First-principles data

Calculations on Ni6PtPd2Mn3 (#12) with HSE03 (remark: doubtful: the cell isn't fully relaxed) yield a computed band gap of 0.00 eV.
Calculations on ordered Ge0.8Sn0.1Si0.1 (#8) with DFT (PBEsol) yield a density of states within about 0.4 eV of the Fermi energy of 0.055 states/eV per atom and a ΔE_mix vs. C2/m Ge4Si and C2/m Ge4Sn of 7.416 meV atom⁻¹.
With PET-MAD-S 1.6 (machine-learned potential), we obtain for PtWTaTi (#216) a longitudinal acoustic velocity (polycrystalline average) of 4.502 km/s, a v_t (polycrystal) of 2.327 km/s and an elastic Debye temperature θ_D of 307.6 K.
With PBE0, we obtain for FeInPbF6 (#156) a lowest zone-center optical phonon frequency (negative if imaginary) of -36.03 cm-1.
With hybrid DFT (HSE06), we obtain for PtLaGe3 (#107) a density of states within about 0.2 eV of the Fermi energy of 0.199 states/eV per atom, a VRH shear modulus G of 43.87 GPa, a VRH-averaged elastic modulus E of 115.8 GPa, an elastic stiffness constant C11 of 152.9 GPa, an elastic stiffness constant C12 of 96.22 GPa and an elastic stiffness constant C13 of 74.06 GPa.
With r²SCAN+D3(BJ)-ATM, we obtain for chalcopyrite copper aluminium ditelluride (+3% (100) biaxial strain) an average volume per atom of 27.7 Å³/atom.
Calculations on Zn3Mg3S2Se2Te2 (#5) with WC yield a ΔE_mix vs. Imm2 Mg3SSeTe and Imm2 Zn3SSeTe of -9.692 meV atom⁻¹.
Calculations on Ti4C3N (#221) with hybrid DFT (HSE06) yield an enthalpy of formation of -1.28 eV/atom.
Calculations on Ga2Mg6N (#225) with r²SCAN+SOC yield an average volume per atom of 17.5 Å³/atom.
With DFT (PBEsol), we obtain for Al3As2Sb (#119) an average volume per atom of 24.9 Å³/atom.
With GW (G₀W₀@PBE), we obtain for HfSi5C6 (R3) (+1.5% biaxial strain in the (0001) plane) a computed band gap of 2.07 eV.
With MACE-MPA-0 (machine-learned potential), we obtain for GaV (#63) a lowest zone-center optical phonon frequency (negative if imaginary) of 72.31 cm-1.
Calculations on Zn4Pt6MoNb (#139) with r²SCAN-L yield an enthalpy of formation of -0.54 eV/atom.
With hybrid DFT (HSE06), we obtain for PbSiC (#164) (remark: doubtful: the cell is unstable against strain in DFT) an elastic stiffness constant C11 of 97.84 GPa, an elastic stiffness constant C12 of 35.56 GPa, an elastic stiffness constant C13 of 18.23 GPa, an elastic stiffness constant C33 of 85.64 GPa and an elastic stiffness constant C44 of -16.52 GPa.
Calculations on cubic antiperovskite SnSr3O with DFT (PBEsol) yield an average volume per atom of 26.5 Å³/atom.
Calculations on ZnCu2I4 (#111) with DFT (r2SCAN) yield a direction-averaged optical dielectric constant of 5.073 and an isotropically averaged refractive index n(λ → ∞) of 2.252.
Calculations on AlAgGeSe4 (#82) with TM yield a hole eff. mass (directional harmonic avg.) of 1.159 m0.
Calculations on Ta4W (R-3m) with AM05 yield an average volume per atom of 17.1 Å³/atom.
With hybrid DFT (HSE06), we obtain for Al3AsSb2 (#156) (pressurized to 1 GPa) a computed band gap of 1.15 eV.
With DFT (r2SCAN), we obtain for CaSiAs2 (#122) an enthalpy of formation of -0.70 eV/atom.
Calculations on Cs2LiIrBr6 (P-3m1) with rev-vdW-DF2 yield an average volume per atom of 31.3 Å³/atom.
With AM05, we obtain for VAg2KO4 (#121) (remark: without LO-TO splitting) a highest phonon wavenumber at q = 0 (without LO–TO splitting) of 762 cm-1.
With DFT (r2SCAN), we obtain for NiAgSb2 (#164) a density of states within about 0.2 eV of the Fermi energy of 0.331 states/eV per atom, a mean carrier speed at the Fermi energy of 7.747 10⁵ m/s, an unscreened plasma energy averaged over polarisation directions of 5.572 eV, an intraband plasma frequency ω_p (E ∥ ab) of 6.133 eV, a ħω_p,c of 4.234 eV and an orientationally averaged ρλ figure of merit of 13.86 10⁻¹⁶ Ω m².
Calculations on PdAl (P213) (+2.25% shear strain between [110] and [001]) with DFT (PBEsol) (remark: without LO-TO splitting) yield a highest phonon wavenumber at q = 0 (without LO–TO splitting) of 348 cm-1.